r2SCAN+rVV10 gives a single Au adatom on free-standing pristine monolayer 1H-MoS₂ under 4% biaxial tensile strain (at its final position after adsorption) (remark: this method missed its lab check) a distance from the sheet's mid-plane of 3.79 Å.

r2SCAN+rVV10 predicts that one Pd atom on free-standing monolayer h-BN with a four-atom hole (one B and its three neighbours) (where it lands) (remark: this method missed its lab check) has a distance from the sheet's mid-plane of 0.01 Å.

r2SCAN+rVV10 gives a lone Pd atom on a free-standing graphene membrane with a divacancy, 4 of its perimeter carbon atoms being replaced by N (at its final position after adsorption) (remark: this method missed its lab check) a distance from the sheet's mid-plane of 0.00 Å.

r2SCAN+rVV10 gives one K atom on free-standing graphene with a trivacancy (transition state for permeation through the layer) a distance from the sheet's mid-plane of 0.17 Å, a Bader charge of K of 0.76 e, a Hirshfeld moment of K of 0.12 μB, a net spin moment of 1 μB, a shortest K-C distance of 2.13 Å and a deformation energy of the sheet of 2.04 eV.

r2SCAN+rVV10 gives one Li atom on free-standing graphene with a trivacancy (transition state for permeation through the layer) a distance from the sheet's mid-plane of 0.00 Å, a Bader charge of Li of 0.87 e, a shortest Li-C distance of 1.87 Å and a deformation energy of the sheet of 0.38 eV.

r2SCAN+rVV10 predicts that isolated W atom on free-standing monolayer h-BN with a tetravacancy (one N and its 3 neighbours removed) whose 6 rim sites are occupied by O (transition state for permeation through the layer) has a distance from the sheet's mid-plane of 0.00 Å, a Bader charge of W of 0.28 e, a Hirshfeld moment of W of 3.69 μB, a net spin moment of 4 μB, a shortest W-O distance of 2.57 Å and a shortest W-B distance of 2.96 Å.

r2SCAN+rVV10 predicts that one Sb atom on a perfect, vacancy-free 1T-SnS₂ ML sheet (freestanding) (most stable binding configuration) has a distance from the sheet's mid-plane of 2.52 Å, a Bader charge of Sb of 0.94 e, a shortest Sb-S distance of 2.57 Å and a shortest Sb-Sn distance of 2.79 Å.

r2SCAN+rVV10 gives a lone Mg atom on a free-standing graphene membrane with a divacancy, 4 of its perimeter carbon atoms being replaced by O (at its final position after adsorption) (remark: this method missed its lab check) a distance from the sheet's mid-plane of 1.11 Å.

r2SCAN+rVV10 predicts that one Y atom on a freestanding ML h-BN membrane with a double-vacancy (DV) defect (at its final position after adsorption) (remark: this method missed its lab check) has a distance from the sheet's mid-plane of 1.55 Å.

r2SCAN+rVV10 predicts that one Zr atom on free-standing pristine monolayer 1T-SnS2 (where it lands) (remark: this method missed its lab check) has a distance from the sheet's mid-plane of 2.50 Å.

r2SCAN+rVV10 gives one silver atom on a free-standing graphene sheet with a double-vacancy defect (most stable binding configuration) a distance from the sheet's mid-plane of 0.34 Å, a Bader charge of Ag of 0.67 e and a shortest Ag-C distance of 1.98 Å.

r2SCAN+rVV10 predicts that one Cr atom on unsupported monolayer h-BN with a hole formed by removing one N and its three neighbours, its 6 rim atoms each bonded to one H (at its final position after adsorption) (remark: this method missed its lab check) has a distance from the sheet's mid-plane of 2.59 Å.

r2SCAN+rVV10 gives single In atom on free-standing graphene with a six-atom vacancy (one ring removed) whose 6 edge atoms are each terminated by one H (transition state for permeation through the layer) a distance from the sheet's mid-plane of 0.08 Å, a Bader charge of In of 0.53 e, a Hirshfeld moment of In of 0.32 μB, a net spin moment of 1 μB, a shortest In-H distance of 2.14 Å and a shortest In-C distance of 2.51 Å.

r2SCAN+rVV10 gives one Bi atom on free-standing monolayer 1H-WSe2 with two Se vacancies, one in each face and as close as they can be (where it lands) (remark: this method missed its lab check) a distance from the sheet's mid-plane of 2.33 Å.

r2SCAN+rVV10 predicts that Y adatom on free-standing 1L 1H-MoSe₂ with one V_Mo point defect (transition state for permeation through the layer) has a distance from the sheet's mid-plane of 2.37 Å, a Bader charge of Y of 1.84 e, a Hirshfeld moment of Y of 0.05 μB, a net spin moment of 3 μB, a shortest Y-Se distance of 2.57 Å and a deformation energy of the sheet of 1.44 eV.

r2SCAN+rVV10 gives one vanadium atom on an unsupported 1T-HfSe₂ monolayer with two selenium vacancies, one on each side, at the closest possible distance (most stable binding configuration) a distance from the sheet's mid-plane of 1.59 Å, a Bader charge of V of 0.13 e, a shortest V-Se distance of 2.51 Å and a shortest V-Hf distance of 2.76 Å.